DFT-PBEsol predicts that TiO₂ in the anatase structure (film orientation: (112), biaxial strain: -1%, space group: C2/c, axes: ideal anatase cell with a ≤ b) (remark: the same calculation in PBEsol on the r2SCAN+rVV10 structure missed its lab check) has an electronic dielectric constant along a of 6.87, a high-frequency relative permittivity ε∞ in the b direction of 6.87 and an ε^∞_cc of 6.26.